DD-r2SCAN gives a vacancy of Al in zinc-blende AlAs (space group F-43m) (net spin 2 μB at charge +1 and 3 μB at charge 0, in a metastable form at charge +1) (remark: the same atoms are lower as another defect; may be a broken-symmetry spin state; the spin is unsure; such barriers missed their lab check, and real ones can be far lower) a classical capture barrier from the configuration-coordinate curves (hole capture at charge 0) of 0.00 eV and a Marcus capture barrier (hole capture at charge 0) of 0.00 eV.
HISS predicts that Pd on Ga's site in zinc-blende GaAs (space group F-43m) (net spin 2 μB at charge +1 and 3 μB at charge 0) (remark: the spin is unsure; such barriers missed their lab check, and real ones can be far lower) has a classical capture barrier from the configuration-coordinate curves (hole capture at charge 0) of 0.00 eV and a Marcus capture barrier (hole capture at charge 0) of 0.00 eV.
DD-r2SCAN predicts that interstitial Fe in α-Al2O3 (space group R-3c) (net spin 2 μB at charge +2 and 3 μB at charge +1, in a metastable form at charge +2) (remark: a lower electronic state was found; such barriers missed their lab check, and real ones can be far lower) has a classical capture barrier from the configuration-coordinate curves (electron capture at charge +2) of 2.00 eV, a Marcus capture barrier (electron capture at charge +2) of 2.07 eV and a Marcus capture barrier (hole capture at charge +1) of 2.22 eV.
HISS predicts that C on O's site next to a vacancy of O in β-Ga2O3 (space group C2/m) (on the O site with 3 Ga neighbours at a mean 1.91 Å and the O site with 4 Ga neighbours at a mean 2.01 Å, net spin 1 μB at charge +1 and 0 μB at charge 0, in a metastable form at charge +1) (remark: one charge is never the lowest (negative U); the host also self-traps holes; from an extrapolated curve; such barriers missed their lab check, and real ones can be far lower) has a classical capture barrier from the configuration-coordinate curves (hole capture at charge 0) of 0.84 eV.
DD-r2SCAN gives a defect pair of an O-site vacancy and an Y dopant on a Hf site in monoclinic HfO$_2$ (on the O site with 3 Hf neighbours at a mean 2.08 Å, net spin 0 μB at charge +1 and 1 μB at charge 0, in a metastable form at charge 0) (remark: the host also self-traps holes; such barriers missed their lab check, and real ones can be far lower) a classical capture barrier from the configuration-coordinate curves (hole capture at charge 0) of 2.21 eV and a Marcus capture barrier (hole capture at charge 0) of 1.65 eV.
DFT (r2SCAN) gives a defect pair of an interstitial H atom and a Sn dopant on a Ga site in GaN (net spin 0 μB at charge +2 and 1 μB at charge +1, in a metastable form at charge +2) (remark: one charge is never the lowest (negative U); the pair isn't bound at some charges; one vibration describes it poorly; such barriers missed their lab check, and real ones can be far lower) a classical capture barrier from the configuration-coordinate curves (hole capture at charge +1) of 0.14 eV.
DD-r2SCAN gives a Se dopant on an O site in m-ZrO$_2$ (on the O site with 3 Zr neighbours at a mean 2.09 Å, net spin 1 μB at charge +1 and 0 μB at charge 0) (remark: it has rearranged away from the named sites; one charge is never the lowest (negative U); from an extrapolated curve; such barriers missed their lab check, and real ones can be far lower) a classical capture barrier from the configuration-coordinate curves (electron capture at charge +1) of 1.04 eV.
DD-r2SCAN gives S on O's site next to interstitial H in alpha-quartz SiO2 (space group P3221) (net spin 1 μB at charge +2 and 0 μB at charge +1, in a metastable form at charge +1) (remark: the same atoms are lower as another defect; the pair isn't bound at some charges; such barriers missed their lab check, and real ones can be far lower) a classical capture barrier from the configuration-coordinate curves (hole capture at charge +1) of 0.10 eV and a Marcus capture barrier (hole capture at charge +1) of 0.08 eV.
DFT (r2SCAN) gives a defect pair of an interstitial H atom and a Sc dopant on a Si site in 4H-SiC (on the quasi-cubic site of Si, net spin 1 μB at charge -1 and 0 μB at charge -2, in a metastable form at charge -1) (remark: one charge is never the lowest (negative U); from an extrapolated curve; such barriers missed their lab check, and real ones can be far lower) a classical capture barrier from the configuration-coordinate curves (hole capture at charge -2) of 0.62 eV.
HISS gives a defect pair of an interstitial H atom and a Mg dopant on a Hf site in ordered Hf$_{0.5}$Zr$_{0.5}$O$_2$ (space group Pc, no. 7) (net spin 1 μB at charge -2 and 0 μB at charge -3) (remark: one charge is never the lowest (negative U); the pair isn't bound at some charges; one vibration describes it poorly; the host also self-traps holes; such barriers missed their lab check, and real ones can be far lower) a classical capture barrier from the configuration-coordinate curves (hole capture at charge -3) of 0.66 eV.
DD-r2SCAN predicts that a defect pair of an interstitial C atom and substitutional Sb in Si (net spin 1 μB at charge 0 and 0 μB at charge -1) (remark: such barriers missed their lab check, and real ones can be far lower) has a classical capture barrier from the configuration-coordinate curves (electron capture at charge 0) of 0.01 eV, a Marcus capture barrier (electron capture at charge 0) of 0.01 eV and a Marcus capture barrier (hole capture at charge -1) of 1.11 eV.
hybrid DFT (HSE06) gives a Ni dopant on a Ti site in rutile TiO$_2$ (net spin 1 μB at charge +1 and 0 μB at charge 0) (remark: one charge is never the lowest (negative U); the spin is unsure; the same atoms are lower as another defect; depends on the cell's size; such barriers missed their lab check, and real ones can be far lower) a classical capture barrier from the configuration-coordinate curves (electron capture at charge +1) of 1.68 eV.
DD-r2SCAN gives a vanadium dopant on an Y site in cubic Y$_2$O$_3$ (on the Y site with 6 O neighbours at a mean 2.28 Å, net spin 0 μB at charge +2 and 1 μB at charge +1) (remark: the host also self-traps holes; such barriers missed their lab check, and real ones can be far lower) a classical capture barrier from the configuration-coordinate curves (hole capture at charge +1) of 0.28 eV and a Marcus capture barrier (hole capture at charge +1) of 0.14 eV.
DFT (r2SCAN) gives a N dopant on an O site in rutile GeO$_2$ (space group P4$_2$/mnm, no. 136) (net spin 0 μB at charge +5 and 1 μB at charge +4, in a metastable form at charge +4) (remark: it has rearranged away from the named sites; the same atoms are lower as another defect; an unsure charge correction; from an extrapolated curve; such barriers missed their lab check, and real ones can be far lower) a classical capture barrier from the configuration-coordinate curves (electron capture at charge +5) of 0.02 eV, a Marcus capture barrier (electron capture at charge +5) of 0.00 eV and a Marcus capture barrier (hole capture at charge +4) of 0.01 eV.
DFT (r2SCAN) gives N on B's site in h-BN (space group P63/mmc) (net spin 0 μB at charge 0 and 1 μB at charge -1) (remark: the same atoms are lower as another defect; one vibration describes it poorly; such barriers missed their lab check, and real ones can be far lower) a classical capture barrier from the configuration-coordinate curves (electron capture at charge 0) of 0.49 eV.
HISS predicts that a Tc dopant on an In site in cubic In$_2$O$_3$ (on the In site with 6 O neighbours at a mean 2.19 Å, net spin 1 μB at charge +3 and 2 μB at charge +2) (remark: the host also self-traps holes; such barriers missed their lab check, and real ones can be far lower) has a classical capture barrier from the configuration-coordinate curves (hole capture at charge +2) of 0.00 eV and a Marcus capture barrier (hole capture at charge +2) of 0.01 eV.
DD-r2SCAN predicts that a C dopant on an O site in hexagonal La$_2$O$_3$ (net spin 1 μB at charge +1 and 2 μB at charge 0, in a metastable form at charge +1) (remark: one charge is never the lowest (negative U); a lower electronic state was found; the host also self-traps holes; such barriers missed their lab check, and real ones can be far lower) has a classical capture barrier from the configuration-coordinate curves (hole capture at charge 0) of 0.84 eV and a Marcus capture barrier (hole capture at charge 0) of 0.72 eV.
DFT (r2SCAN) predicts that Os on Al's site in wurtzite AlN (space group P63mc) (net spin 1 μB at charge 0 and 2 μB at charge -1) (remark: such barriers missed their lab check, and real ones can be far lower) has a classical capture barrier from the configuration-coordinate curves (electron capture at charge 0) of 0.33 eV and a Marcus capture barrier (electron capture at charge 0) of 0.30 eV.